Calculated properties

compound	space group	case	theory	remark	result
N-MoF5* on AlN(0001) (surface Al terminated by 75% NH2 and 25% NH3), formed by reaction of MoF6 with N-H* and elimination of HF	-	H2 adsorbed, 1.00 nm² cell	rev-vdW-DF2//r²SCAN+rVV10	not checked against measurements; the polar slab has an unscreened field; the precursor's own reaction is doubtful; the reference surface relaxed to a lower form	molecular adsorption energy (negative if bound) -0.09 eV
aqueous cleavage of the Sn-O bond of Sn(OH)3-OGa(OH)2(H2O) (a cluster model of an oxide of In, Ga, Zn or Sn, such as IGZO or ITO) by HF	-	3 further explicit waters, etchant at 1 mol/L, a path on which the metal first binds the new group	ωB97M-V/C-PCM//B3LYP-D4	this method missed its lab check; the change with temperature is unreliable; the metal has fewer neighbors than in many solids, so may react far more easily than its film; the metal may hold too few waters; ωB97M-V's barriers on metals are below measured ones; forms with a further bridge, which can be much lower, were left out	log10 of the Eyring rate per bond in s⁻¹ (80 °C, 1 mol/L of etchant) 4.5
bixbyite In2O3	Ia-3	interstitial H, charge +1, C1 symmetry, local vibrational mode: the 3rd highest of 4, a bend or wag of H across its bond to O	HSE06 at r²SCAN's lattice	-	harmonic wavenumber 911 cm-1
dissociative attachment process e + SiH2(CF3) → H + SiH(CF3)⁻ in the gas phase	-	-	r²SCAN-D4//ωB97X-D3(BJ)	not checked against measurements	thermochemical threshold energy at 0 K 1.09 eV